Simulation summary

- a-HfO₂ with a surface OH coverage of 6.7 per nm², reaction [C2H5S]* + HfCp(NMe2)3 → NMe2* + [C2H5S]Hf(C5H5)(NMe2)2 (HfCp(NMe2)3 = (cyclopentadienyl)tris(dimethylamido)hafnium) at a full inhibitor layer of ethanethiol (bound by EtSH + OH* → C2H5S* + H2O; 3.3 per nm²), less one molecule per cell,, 10 Pa gas pressure, 1.19 nm² cell: transition-state theory on r2SCAN+rVV10 (remark: not checked against measurements; one patch of a glass that a learned potential made; the separated products may be too high; with estimated vibrations) kB T² d ln k_des/dT for the gaseous product at 250 °C 1.10 eV, log10 A (s⁻¹) for desorption of the gaseous product at 250 °C 23.3, log10 k_des (k_des in s⁻¹) for the gaseous product at 250 °C 12.7
- a-SiO₂ with a surface OH coverage of 4.1 per nm², reaction O-H* + SiPh(OMe)3 → O-SiPh(OMe)2* + MeOH (SiPh(OMe)3 = trimethoxy(phenyl)silane), 10 Pa gas pressure, 1.45 nm² cell: transition-state theory on optB88-vdW//r2SCAN+rVV10 (remark: not checked against measurements; one patch of a glass that a learned potential made; the slab has a lower form) kB T² d ln k_des/dT for the gaseous product at 250 °C 0.43 eV, log10 k_des (k_des in s⁻¹) for the gaseous product at 250 °C 11.2
- hydroxylated (-111) surface of monoclinic ZrO₂, with 4.5 bridging OH groups per nm², reaction O-H* + MoOF4 → O-MoOF3* + HF, 10 Pa gas pressure, 1.33 nm² cell: transition-state theory on r2SCAN+rVV10 (remark: not checked against measurements; other bonds change too) kB T² d ln k_des/dT for the gaseous product at 250 °C 0.88 eV, log10 A (s⁻¹) for desorption of the gaseous product at 250 °C 15.9, log10 k_des (k_des in s⁻¹) for the gaseous product at 250 °C 7.4
- bare (0001) face of ruthenium, reaction [C4H7O]* + Ru(tmm)(CO)3 → [C4H7O]Ru(tmm)(CO)2* + CO (Ru(tmm)(CO)3 = tricarbonyl(trimethylenemethane)ruthenium) at a full inhibitor layer of butanal (bound by butanal → C4H7O* + ½ H2; 3.8 per nm²), less one molecule per cell,, 10 Pa gas pressure, 1.57 nm² cell: transition-state theory on r2SCAN+rVV10 (remark: not checked against measurements; the separated products may be too high; with estimated vibrations) kB T² d ln k_des/dT for the gaseous product at 250 °C 1.09 eV, log10 A (s⁻¹) for desorption of the gaseous product at 250 °C 14.6, log10 k_des (k_des in s⁻¹) for the gaseous product at 250 °C 4.1
- amorphous WO₃ with an OH density of 4.1 nm⁻², as a model of native W oxide, reaction O-H* + MoO2Cl2 → O-MoO2Cl* + HCl at a full inhibitor layer of bis(dimethylamino)dimethylsilane (bound by SiMe2(NMe2)2 + 2 H* → SiC4H13N* + C2H7N; 2.0 per nm²), less one molecule per cell,, 10 Pa gas pressure, 1.46 nm² cell: transition-state theory on optB88-vdW//r2SCAN+rVV10 (remark: not checked against measurements; one patch of a glass that a learned potential made; with estimated vibrations) kB T² d ln k_des/dT for the gaseous product at 400 °C 0.52 eV, log10 k_des (k_des in s⁻¹) for the gaseous product at 400 °C 11.9
- disordered RuO2 layer on Ru(0001), with 3.8 OH per nm² (a model of ruthenium's native oxide), reaction OH* + aniline → NHPh* + H2O, 1.57 nm² cell, gas at 10 Pa: transition-state theory on r2SCAN+rVV10 (remark: not checked against measurements; one patch of a glass that a learned potential made) kB T² d ln k_des/dT for the gaseous product at 250 °C 0.85 eV, log10 A (s⁻¹) for desorption of the gaseous product at 250 °C 17.0, log10 k_des (k_des in s⁻¹) for the gaseous product at 250 °C 8.8
- a-TiO₂ with a surface OH coverage of 4.1 per nm², reaction C4H10O3P* + H2 → BuPO3H2 + H* at a full inhibitor layer of butylphosphonic acid (bound by BuPO3H2 + OH* → PC4H10O3* + H2O; 3.4 per nm²), 10 Pa gas pressure, 1.46 nm² cell: transition-state theory on ωB97M-V//r2SCAN+rVV10 (remark: r2SCAN+rVV10 missed its lab check on layers' densities and losses; one patch of a glass that a learned potential made) kB T² d ln k_des/dT for the gaseous product at 250 °C 1.34 eV, log10 k_des (k_des in s⁻¹) for the gaseous product at 250 °C 7.8
- bare TiN(100) surface, reaction [C4H9S]* + MoCp2H2 → H* + [C4H9S]MoH(C5H5)2 (MoCp2H2 = bis(cyclopentadienyl)dihydridomolybdenum) at a full inhibitor layer of butanethiol (bound by BuSH → C4H9S* + ½ H2; 5.6 per nm²), less one molecule per cell,, 10 Pa gas pressure, 1.78 nm² cell: transition-state theory on rev-vdW-DF2//r2SCAN+rVV10 (remark: not checked against measurements; other bonds change too; the reference layer relaxed to a lower form; with estimated vibrations) kB T² d ln k_des/dT for the gaseous product at 250 °C 0.74 eV, log10 k_des (k_des in s⁻¹) for the gaseous product at 250 °C 12.4
- a-Ta₂O₅ with a surface OH coverage of 4.7 per nm², reaction O-H* + HfCl4 → O-HfCl3* + HCl at a full inhibitor layer of butanethiol (bound by BuSH + OH* → C4H9S* + H2O; 3.1 per nm²), less one molecule per cell,, 10 Pa gas pressure, 1.27 nm² cell: transition-state theory on r2SCAN+rVV10 (remark: not checked against measurements; one patch of a glass that a learned potential made; the separated products may be too high; the slab has a lower form; with estimated vibrations) kB T² d ln k_des/dT for the gaseous product at 250 °C 0.33 eV, log10 A (s⁻¹) for desorption of the gaseous product at 250 °C 15.5, log10 k_des (k_des in s⁻¹) for the gaseous product at 250 °C 12.3
- AlN(0001) with every outermost Al atom capped, 75% by NH₂ and 25% by NH₃, reaction N-H* + Hf(MeCp)2Me2 → N-Hf(MeCp)2Me* + CH4 (with that N pulled off the surface in the product's settled form, so that the unit has no bond to the surface; Hf(MeCp)2Me2 = dimethylbis(methylcyclopentadienyl)hafnium), 10 Pa gas pressure, 1.00 nm² cell: transition-state theory on HSE06-D3(BJ)//r2SCAN+rVV10 (remark: not checked against measurements; a product has no bond to the surface, and might desorb; the polar slab has an unscreened field) kB T² d ln k_des/dT for the gaseous product at 250 °C 0.13 eV, log10 k_des (k_des in s⁻¹) for the gaseous product at 250 °C 11.8
- amorphous Si3N4 with 4.3 NH2 and 4.3 NH per nm², reaction C5H9O2* + H* → tBuCOOH at a full inhibitor layer of pivalic acid (bound by tBuCOOH + NH2* → C5H9O2* + NH3; 3.4 per nm²), 1.16 nm² cell: transition-state theory on rev-vdW-DF2//r2SCAN+rVV10 (remark: r2SCAN+rVV10 missed its lab check on layers' densities and losses; its edge-sharing tetrahedra may be unusually reactive; one patch of a glass that a learned potential made; the slab has a lower form) kB T² d ln k_des/dT for the gaseous product at 250 °C 1.91 eV, log10 k_des (k_des in s⁻¹) for the gaseous product at 250 °C 1.1
- bare W(110), reaction C6H6N* + NH3 → aniline + NH2* at a full inhibitor layer of aniline (bound by aniline → C6H6N* + ½ H2; 2.0 per nm²), 1.48 nm² cell, gas at 10 Pa: transition-state theory on r2SCAN+rVV10 (remark: this method missed its lab check on layers' densities and losses; the reference surface relaxed to a lower form) kB T² d ln k_des/dT for the gaseous product at 250 °C 2.04 eV, log10 A (s⁻¹) for desorption of the gaseous product at 250 °C 19.8, log10 k_des (k_des in s⁻¹) for the gaseous product at 250 °C 0.2
- bare (111) face of platinum, reaction [C6H7N]* + Ru(tmm)(CO)3 → [C6H7N]Ru(tmm)(CO)2* + CO (Ru(tmm)(CO)3 = tricarbonyl(trimethylenemethane)ruthenium) at a full inhibitor layer of aniline (bound by aniline → aniline*; 1.8 per nm²), 10 Pa gas pressure, 1.67 nm² cell: transition-state theory on rev-vdW-DF2//r2SCAN+rVV10 (remark: not checked against measurements; the separated products may be too high; with estimated vibrations) kB T² d ln k_des/dT for the gaseous product at 250 °C 1.93 eV, log10 k_des (k_des in s⁻¹) for the gaseous product at 250 °C -4.7
- a-Al₂O₃ with a surface OH coverage of 7.2 per nm², reaction O-H* + SiH2Cl2 → O-SiH2Cl* + HCl, 10 Pa gas pressure, 1.11 nm² cell: transition-state theory on HSE06-D3(BJ)//r2SCAN+rVV10 (remark: not checked against measurements; one patch of a glass that a learned potential made; other bonds change too; the slab has a lower form) kB T² d ln k_des/dT for the gaseous product at 250 °C 0.40 eV, log10 k_des (k_des in s⁻¹) for the gaseous product at 250 °C 11.2
- bare (111) face of copper, reaction [C2H5O]* + HfCp(NMe2)3 → NMe2* + [C2H5O]Hf(C5H5)(NMe2)2 (HfCp(NMe2)3 = (cyclopentadienyl)tris(dimethylamido)hafnium) at a full inhibitor layer of ethanol (bound by EtOH → C2H5O* + ½ H2; 4.7 per nm²), less one molecule per cell,, 10 Pa gas pressure, 1.48 nm² cell: transition-state theory on r2SCAN+rVV10 (remark: not checked against measurements; with estimated vibrations) kB T² d ln k_des/dT for the gaseous product at 250 °C 0.93 eV, log10 A (s⁻¹) for desorption of the gaseous product at 250 °C 18.5, log10 k_des (k_des in s⁻¹) for the gaseous product at 250 °C 9.6
- amorphous MoO₃ slab with a surface OH density of 4.1 per nm², modeling the native oxide on molybdenum, reaction O-H* + Ru(EtCp)2 → O-Ru(EtCp)* + EtCpH (Ru(EtCp)2 = bis(ethylcyclopentadienyl)ruthenium), 10 Pa gas pressure, 1.46 nm² cell: transition-state theory on HSE06-D3(BJ)//r2SCAN+rVV10 (remark: not checked against measurements; one patch of a glass that a learned potential made) kB T² d ln k_des/dT for the gaseous product at 250 °C 1.02 eV, log10 k_des (k_des in s⁻¹) for the gaseous product at 250 °C 8.8